r2SCAN predicts that hexagonal Al3PrC3 [P-6m2, No. 187] has a shear modulus of 119 GPa and an E of 284 GPa. r2SCAN+rVV10 gives tetragonal Bi7IrMg8K8 [P4mm, No. 99] a shear modulus of 14 GPa and an E of 36 GPa. r2SCAN gives CaTi6C3O6 [P-31m] a shear modulus of 92 GPa and an E of 228 GPa. r2SCAN predicts that LuZrN2 [R-3m] has a shear modulus of 169 GPa and an E of 407 GPa. r2SCAN gives monoclinic Hf2InBiO8 [P2, No. 3] a shear modulus of 65 GPa and an E of 172 GPa. r2SCAN+rVV10 predicts that trigonal SiOSe3 [P31, No. 144] has a shear modulus of 6 GPa and an E of 15 GPa. r2SCAN+rVV10 gives monoclinic Sn5Pt3Pb4O24 [P2, No. 3] a shear modulus of 66 GPa and an E of 177 GPa. r2SCAN+rVV10 predicts that MgRhSb [F-43m] has a shear modulus of 38 GPa and an E of 102 GPa. r2SCAN+D4 predicts that GaTiTe3Cl [P-3m1] has a shear modulus of 13 GPa and an E of 32 GPa. r2SCAN+rVV10 predicts that orthorhombic TeSO5 [P212121, No. 19] has a shear modulus of 25 GPa and an E of 54 GPa. r2SCAN+rVV10 gives tetragonal PaTh3C4 [P4/mmm, No. 123] a shear modulus of 77 GPa and an E of 196 GPa. r2SCAN+rVV10 gives orthorhombic GeS2 [I212121, No. 24] a shear modulus of 18 GPa and an E of 46 GPa. As measured, GeS2 (amorphous) has a shear modulus of 8.9 GPa and a Young's modulus of 20 GPa. r2SCAN+rVV10 predicts that triclinic W5Na4S20 [P1, No. 1] has a shear modulus of 14 GPa and an E of 36 GPa. r2SCAN gives rhombohedral AgCuPd2 [R-3m, No. 166] a shear modulus of 53 GPa and an E of 143 GPa. r2SCAN+rVV10 gives orthorhombic PdNbTe5 [Cmcm, No. 63] a shear modulus of 17 GPa and an E of 43 GPa. r2SCAN predicts that tetragonal Sc4Y3NaSi3Te [P4/nmm, No. 129] has a shear modulus of 41 GPa and an E of 102 GPa.